Computed values

crystal, space group, case, method, remark, top optical phonon [cm-1]
SnGeO4, Pmmm, +1.5% uniaxial strain along [100], HSE06, without LO-TO splitting, 872
MnCo, Pm-3m, +3.6% biaxial strain in the (110) plane, MACE-MPA-0 (machine-learned potential), without LO-TO splitting, 219
CdZn₂Se₃ (cadmium zinc selenide), P3m1, under 1.5 GPa pressure, Stillinger-Weber (force field), without LO-TO splitting, 333
intermetallic Nb₂Mo, Cmcm, -, r²SCAN, without LO-TO splitting, 253